Calculations on AuGe [No. 63] with G0W0 from r2SCAN yield a hot-electron lifetime at 2 eV (G0W0) of 9.6 fs, a G₀W₀ IMFP for 2 eV electrons of 9.4 nm, a G₀W₀ IMFP for 5 eV electrons of 2.5 nm, a G0W0 quasiparticle lifetime of holes 2 eV below the Fermi level of 8.9 fs and a hot-hole inelastic mean free path λh at 2 eV from one-shot GW of 5.9 nm.
Calculations on Cs12Cd13Te22 [P2] with r2SCAN+rVV10 (remark: the magnetic order is undecided) yield a maximum atomic magnetic moment μ_max of 0.08 Bohr magnetons, a saturation magnetization of 0.00 T and an absolute DOS spin polarization at EF of 47 %.
Calculations on La4Se3S [No. 221] with r2SCAN+rVV10 yield a heat of formation of -2.31 eV per atom.
With HSE06 hybrid DFT, we obtain for HgCd3Sb3As2P3 [No. 4] a computed energy band gap of 1.15 eV.
With r2SCAN+rVV10, we obtain for SnAsP [Pbam] a total magnetic moment per atom of 0.00 Bohr magnetons per atom.
Calculations on Sc4NbOs4Rh [No. 83] with r2SCAN meta-GGA yield a density of 11.54 g/cm^3, an energy relative to the most stable decomposition products of 6 meV per atom, a cohesive energy per atom of 6.65 eV per atom and a density of states at the Fermi level of 0.40 per eV per atom.
Calculations on the (01-13) surface of Li4Ag2Te3 [P-3m1] with r2SCAN+D4 yield a surface formation energy of 0.37 J/m^2.
Calculations on Ba2Ti3Nb5O12 [No. 99] with r2SCAN meta-GGA yield a modulus of rigidity (G) of 109 GPa and a Young's modulus of elasticity of 275 GPa.
Calculations on beta-NaFeO2-type MgSiN2 with G0W0 from r2SCAN, before the exciton yield a computed G0W0 band gap without excitonic effects of 6.28 eV.
Calculations on HgCdTe2 [I-42d] (temperature: 600, bands: hse06, carriers: holes, doping: 19) with strained cells' levels (r2SCAN, without spin-orbit coupling) yield a valence-band deformation potential of 2.5 eV.
Calculations on ThNiSi [P63/mmc] with r2SCAN meta-GGA yield a V/N of 19.5 Å^3/atom.
Calculations on CuZnO2 [No. 5] with r2SCAN+U yield a maximum atomic magnetic moment μ_max of 0.65 Bohr magnetons, a saturation magnetization of 0.00 T and an energy advantage of parallel spin alignment over the best alternative arrangement of -44 meV per magnetic atom.